HSE run on LaPtSiN in P4/nmm (remark: without LO-TO splitting) finished: highest zone-center phonon = 841 cm-1
GGA-PBEsol run on CaMg2S3 in P-3m1, #164 (remark: without LO-TO splitting) finished: highest zone-center phonon = 366 cm-1
r²SCAN run on ordered Mg0.5Zn0.5ThN2 in Pmm2, #25 (remark: without LO-TO splitting) finished: highest zone-center phonon = 585 cm-1
r²SCAN run on Rb2YSbTe4 in P2/m, #10 (remark: without LO-TO splitting) finished: highest zone-center phonon = 169 cm-1